{"formula": "CaPdTe", "sg": "P63mc, hexagonal", "xc": "DFT (r2SCAN)", "permittivity at 633 nm (ε1)": 19, "permittivity at 633 nm (ε2)": 6.2}